First-principles data

- Zr3ZnS (space group Cmcm): DFT (r2SCAN) field gradient Vzz (Zn) -2.04 ×10²¹ V/m², field gradient's asymmetry (Zn) 0.85, quadrupole coupling size (Zn) 6.01 MHz, highest NQR line (Zn) 1.63 MHz, field gradient Vzz (S) -1.58 ×10²¹ V/m², field gradient's asymmetry (S) 0.30
- Ti5ZnBi2 (space group I4/mcm): DFT (r2SCAN) field gradient Vzz (Zn) 2.77 ×10²¹ V/m², field gradient's asymmetry (Zn) 0.00, quadrupole coupling size (Zn) 8.16 MHz, highest NQR line (Zn) 2.45 MHz, field gradient Vzz (Bi) 28.5 ×10²¹ V/m², field gradient's asymmetry (Bi) 0.85
- PdPt3Ga4 (space group R3): DFT (r2SCAN) field gradient Vzz (Pd) 1.38 ×10²¹ V/m², field gradient's asymmetry (Pd) 0.00, quadrupole coupling size (Pd) 22.1 MHz, highest NQR line (Pd) 6.62 MHz
- TaNiP2 (space group Pnma): DFT (r2SCAN) field gradient Vzz (Ta) -4.69 ×10²¹ V/m², field gradient's asymmetry (Ta) 0.89, quadrupole coupling size (Ta) 359 MHz, highest NQR line (Ta) 70.5 MHz, field gradient Vzz (Ni) -2.67 ×10²¹ V/m², field gradient's asymmetry (Ni) 0.45